Simulation summary

According to DFT (PBE), WCrO4 (Immm, #71) (+1.5% shear strain between [001] and [010]) has a DOS within ~0.4 eV of E_F of 0.193 states/eV per atom, a largest local magnetic moment (spin contribution) of 2.672 μ_B, a strain energy per atom of 20.11 meV/atom and a τ_shear of 1.540 GPa. At the DFT (PBE) level, Co3NiSi8 (Pmmm, #47) (+1.5% uniaxial strain along [100]) shows a DOS within ~0.4 eV of E_F of 0.279 states/eV per atom, a strain energy per atom of 1.667 meV/atom and an axial stress under uniaxial loading (tensile positive) of 2.862 GPa. At the DFT-LDA level, Ag2ZnIn2S5 (P3m1, #156) shows a DOS within ~0.4 eV of E_F of 0.311 states/eV per atom. According to DFT (PBE), MnCoSb6 (C2/m, #12) has a DOS within ~0.4 eV of E_F of 0.449 states/eV per atom, a degree of spin polarisation around E_F of -74.32 % and a largest local magnetic moment (spin contribution) of 2.136 μ_B. At the DFT (PBE) level, TaNbTiN3 (P-6, #174) shows a DOS within ~0.4 eV of E_F of 0.258 states/eV per atom. At the DFT (PBEsol) level, Fe3CoPt3Ni5 (Pmm2, #25) shows a DOS within ~0.4 eV of E_F of 0.896 states/eV per atom, a degree of spin polarisation around E_F of -48.13 % and a largest local magnetic moment (spin contribution) of 2.927 μ_B. At the DFT (PBEsol) level, CrRe2O9 (P4/mmm, #123) shows a DOS within ~0.4 eV of E_F of 0.238 states/eV per atom. According to DFT-LDA, TaNb3Co12 (Pmm2) (-3.6% uniaxial strain along [010], other dimensions held) has a DOS within ~0.4 eV of E_F of 1.073 states/eV per atom.